Simulation summary

Calculations on CaAgAs (P6_3/mmc, no. 194) with DFT (LDA) yield an energy of formation of -0.82 eV/atom.
With DFT (PBEsol), we obtain for Li4MoRu3P4 (Amm2) (remark: doubtful: it includes the strain energy of another functional's geometry) an energy of formation of -0.60 eV/atom.
With DFT (PBEsol), we obtain for HfMoN2F2 (P-4m2, no. 115) an energy of formation of -1.55 eV/atom.
Calculations on TiSiO4 (F-43m, no. 216) with DFT (r2SCAN) yield an energy of formation of -3.11 eV/atom.
Calculations on WRe3S4Te4 (P3m1, no. 156) with DFT (PBE) (remark: doubtful: it includes the strain energy of another functional's geometry) yield an energy of formation of -0.08 eV/atom.
With RPBE, we obtain for ZnSiO3 (Imm2, no. 44) (started as Imm2) (remark: doubtful: it includes the strain energy of another functional's geometry) an energy of formation of -1.83 eV/atom. As measured, ZnSiO3 (orthorhombic, Pbca) has a formation enthalpy of -1232 kJ/mol.
Calculations on Hf2TiO6 (P-3m1, no. 164) with DFT (PBE) (remark: doubtful: it includes the strain energy of another functional's geometry) yield an energy of formation of -3.22 eV/atom.
Calculations on Mn3Ga (Pm-3n, no. 223) with PET-OMat-S (machine-learned potential) yield an energy of formation of -0.05 eV/atom.